Calculated properties

Crystal; Theory; Co Hirshfeld charge (product) [e]
gas-phase oxidative addition CoCp(CO) + SiH4 → CoH(SiH3)Cp(CO); ωB97X-D3(BJ); -0.03